At the B2GP-PLYP-D3(BJ)//ωB97X-D3(BJ) level, Au–S bond scission on electron attachment to gas-phase AuS giving Au⁻ and neutral S (remark: not checked against measurements; includes a large, rough spin-orbit shift) shows a thermochemical threshold energy at 0 K of 0.51 eV.
According to PBE0-D3(BJ)//ωB97X-D3(BJ), the reaction WOCl$_{4}$(g) + e⁻ → WOCl$_{3}$(g) + Cl⁻(g) (remark: not checked against measurements) has a thermochemical threshold energy at 0 K of -0.58 eV.
According to CCSD(T)//ωB97X-D3(BJ), the gas-phase electron-impact dissociative ionization e + CoCl$_{2}$(NH$_{2}$) → CoCl(NH$_{2}$)⁺ + Cl + 2e (remark: not checked against measurements; a ground state's spin is unsure) has a thermochemical threshold energy at 0 K of 11.54 eV.
At the CCSD(T)//ωB97X-D3(BJ) level, the gas-phase dissociative electron attachment e⁻ + CHCl2I → CHClI⁻ + Cl (remark: not checked against measurements) shows a thermochemical threshold energy at 0 K of 1.41 eV.
At the CCSD(T)//ωB97X-D3(BJ) level, the gas-phase dissociative electron attachment e⁻ + AsMe2 → AsMe + CH3⁻ (remark: not checked against measurements) shows a thermochemical threshold energy at 0 K of 2.43 eV.
At the r2SCAN-D4//ωB97X-D3(BJ) level, the gas-phase ion-pair formation e⁻ + TaF4(SMe) → TaF3(SMe)⁺ + F⁻ + e⁻ (remark: not checked against measurements) shows a thermochemical threshold energy at 0 K of 9.62 eV.
At the B2GP-PLYP-D3(BJ)//ωB97X-D3(BJ) level, the gas-phase electron-impact dissociative ionization e + SiFClBrI → SiFClBr⁺ + I + 2e (remark: not checked against measurements) shows a thermochemical threshold energy at 0 K of 11.13 eV.
According to r2SCAN-D4//ωB97X-D3(BJ), the gas-phase dissociative ionization e⁻ + SiMe(OMe)2 → Si(OMe)2 + CH3⁺ + 2 e⁻ (remark: not checked against measurements) has a thermochemical threshold energy at 0 K of 11.94 eV.
At the B2GP-PLYP-D3(BJ)//ωB97X-D3(BJ) level, the reaction YOF(g) + e⁻ → YF⁺(g) + O⁻(g) + e⁻ (remark: not checked against measurements) shows a thermochemical threshold energy at 0 K of 11.35 eV.
According to CCSD(T)//ωB97X-D3(BJ), the gas-phase ion-pair formation e⁻ + AlMe2(nBu) → AlMe(nBu)⁺ + CH3⁻ + e⁻ (remark: not checked against measurements) has a thermochemical threshold energy at 0 K of 9.16 eV.
At the PBE0-D3(BJ)//ωB97X-D3(BJ) level, the gas-phase dissociative ionization e⁻ + GeCl(NH2)2 → GeCl(NH2) + NH2⁺ + 2 e⁻ (remark: not checked against measurements) shows a thermochemical threshold energy at 0 K of 12.57 eV.
According to B2GP-PLYP-D3(BJ)//ωB97X-D3(BJ), the gas-phase EI fragmentation Rh(SiH$_{3}$)(CO) + e⁻ → [Rh(SiH$_{3}$)]⁺ (rearrangement ion) + CO + 2e⁻ (remark: not checked against measurements) has a thermochemical threshold energy at 0 K of 9.79 eV.
At the B2GP-PLYP-D3(BJ)//ωB97X-D3(BJ) level, the gas-phase ion-pair formation e⁻ + GeMe(OMe) → Ge(OMe)⁺ + CH3⁻ + e⁻ (remark: not checked against measurements) shows a thermochemical threshold energy at 0 K of 9.20 eV.
According to PBE0-D3(BJ)//ωB97X-D3(BJ), the gas-phase dissociative electron attachment e⁻ + SiH2(nPr) → SiH(nPr) + H⁻ (remark: not checked against measurements) has a thermochemical threshold energy at 0 K of 2.35 eV.
At the B2GP-PLYP-D3(BJ)//ωB97X-D3(BJ) level, the gas-phase dissociative electron attachment e⁻ + Ru(allyl)I → Ru(allyl) + I⁻ (remark: not checked against measurements) shows a thermochemical threshold energy at 0 K of 0.10 eV.
At the B2GP-PLYP-D3(BJ)//ωB97X-D3(BJ) level, the gas-phase dissociative electron attachment e⁻ + CrOCl4 → CrCl4 + O⁻ (remark: not checked against measurements) shows a thermochemical threshold energy at 0 K of 0.93 eV.
According to ωB97M-V//ωB97X-D3(BJ), the gas-phase dissociative ionization e⁻ + BEtCl → BEt⁺ (rearranged) + Cl + 2 e⁻ (remark: not checked against measurements) has a thermochemical threshold energy at 0 K of 12.55 eV.
According to r2SCAN-D4//ωB97X-D3(BJ), the gas-phase dissociative ionization e⁻ + ScOF → ScF + O⁺ + 2 e⁻ (remark: not checked against measurements) has a thermochemical threshold energy at 0 K of 20.63 eV.
According to B2GP-PLYP-D3(BJ)//ωB97X-D3(BJ), the gas-phase electron-impact dissociative ionization e + RuF3(OH) → RuF3⁺ + OH + 2e (remark: not checked against measurements; a ground state's spin is unsure) has a thermochemical threshold energy at 0 K of 13.34 eV.
According to B2GP-PLYP-D3(BJ)//ωB97X-D3(BJ), the gas-phase dissociative electron attachment e⁻ + AlPhCl2 → AlCl2 + Ph⁻ (remark: not checked against measurements) has a thermochemical threshold energy at 0 K of 3.01 eV.
According to B2GP-PLYP-D3(BJ)//ωB97X-D3(BJ), Cl⁺ fragment ion production via e⁻ + HfCl(NH$_{2}$) → Hf(NH$_{2}$) + Cl⁺ + 2e⁻ in the gas phase (remark: not checked against measurements; the spin-orbit correction may lower a closed shell slightly too much) has a thermochemical threshold energy at 0 K of 18.14 eV.
At the CCSD(T)//ωB97X-D3(BJ) level, the gas-phase ion-pair formation e⁻ + HCOOH → HCO⁺ + OH⁻ + e⁻ (parent molecule: formic acid) (remark: not checked against measurements) shows a thermochemical threshold energy at 0 K of 10.95 eV.
According to B2GP-PLYP-D3(BJ)//ωB97X-D3(BJ), the gas-phase dissociative ionization e⁻ + GeH(NMe2) → GeH + NMe2⁺ + 2 e⁻ (remark: not checked against measurements; a ground state's spin is unsure; the ion is taken intact, though it has a lower isomer) has a thermochemical threshold energy at 0 K of 12.21 eV.
At the B2GP-PLYP-D3(BJ)//ωB97X-D3(BJ) level, the gas-phase dissociative ionization e⁻ + GaMe(PH3) → GaMe⁺ + PH3 + 2 e⁻ (remark: not checked against measurements) shows a thermochemical threshold energy at 0 K of 7.91 eV.
At the PBE0-D3(BJ)//ωB97X-D3(BJ) level, the gas-phase ion-pair formation e⁻ + AgCl(CNMe) → AgCl⁻ + CNMe⁺ + e⁻ (CNMe: methyl isocyanide) (remark: not checked against measurements) shows a thermochemical threshold energy at 0 K of 11.34 eV.
According to PBE0-D3(BJ)//ωB97X-D3(BJ), the gas-phase dissociative electron attachment e⁻ + InH3(NCMe) → InH2(NCMe)⁻ (as loosely held pieces) + H (NCMe: acetonitrile) (remark: not checked against measurements) has a thermochemical threshold energy at 0 K of 1.60 eV.
At the r2SCAN-D4//ωB97X-D3(BJ) level, the gas-phase dissociative electron attachment e⁻ + n-C6H14 → CH3CHCH2CH2CH2CH3⁻ + H (parent molecule: hexane) (remark: not checked against measurements) shows a thermochemical threshold energy at 0 K of 4.18 eV.
At the ωB97M-V//ωB97X-D3(BJ) level, the gas-phase ion-pair formation e⁻ + Zr(NMe2)2 → Zr(NMe2)⁺ (rearranged) + NMe2⁻ + e⁻ (remark: not checked against measurements; a ground state's spin is unsure; spin-contaminated) shows a thermochemical threshold energy at 0 K of 9.03 eV.
At the B2GP-PLYP-D3(BJ)//ωB97X-D3(BJ) level, the gas-phase dissociative ionization e⁻ + SiMe3(OH) → SiMe3⁺ + OH + 2 e⁻ (remark: not checked against measurements) shows a thermochemical threshold energy at 0 K of 11.71 eV.
According to r2SCAN-D4//ωB97X-D3(BJ), the gas-phase ion-pair formation e⁻ + AlH(NMe3) → Al(NMe3)⁺ + H⁻ + e⁻ (remark: not checked against measurements) has a thermochemical threshold energy at 0 K of 7.12 eV.
According to CCSD(T)//ωB97X-D3(BJ), the gas-phase ion-pair formation e⁻ + Ru(CO)(N2) → Ru(N2)⁻ + CO⁺ + e⁻ (remark: not checked against measurements) has a thermochemical threshold energy at 0 K of 15.11 eV.
At the B2GP-PLYP-D3(BJ)//ωB97X-D3(BJ) level, dissociative electron ionisation of an isolated SrBr molecule into Sr⁺, neutral Br and 2 outgoing electrons (remark: not checked against measurements) shows a thermochemical threshold energy at 0 K of 9.38 eV.